First-principles data

Crystal	Symmetry	Case	Theory	Result
Si2CGe	R3m	-	GGA-PBEsol	length of lattice vector a 3.403 Å; c 35.84 Å
AlCu(112̄0)	P6̄m2	13.8 Å slab	DFT-LDA	electronic density of states near the Fermi level (within about 0.2 eV) 0.247 states/eV per atom
Ag₂CuSn(010)	P2₁/m	9.1 Å slab	r2SCAN meta-GGA	WF 4.5 eV
body-centered tetragonal OZn	-	N at the O position (N_O), doped at 1 in 16, biaxially strained by +3% in the (001) plane	GGA-PBEsol	length of lattice vector a 5.693 Å; c 3.121 Å; mean dopant–neighbour distance over the 4 closest atoms 1.936 Å; relative change in mean atomic volume -0.478 %